DFT results

formula, symmetry, case, theory, remark, result
CaTi5O11(010) surface, Pnma, "top layer O, then O and Ti2O, from the bulk band edges", DFT-HSE06, -, EA 3.69 eV
Hf2RhIrAs2, Pm, -, r2SCAN with HSE06 band edges, -, p-type limit of EF − EV -0.53 eV; n-type doping limit below the CBM -0.87 eV
ordered zincblende Si0.5Ge0.5, -, "migration of the F interstitial, 1- charge state", CCSD(T) embedded in RPA+, "The region's orbitals weren't clearly set apart from the rest in both structures, so the two regions may not be alike; The program warned of embedding_orbital_count_uncertain; not checked against measurements", activation energy for 3D migration 0.92 eV
Mg(H2PO4)2·2H2O, P21/c, -, r2SCAN+rVV10, -, monolayer electron affinity 1.03 eV; layer thickness d (between outermost atomic centres) 4.98 Å; interlayer d-spacing of the bulk 4.34 Å; closest atomic contact between neighboring layers 1.65 Å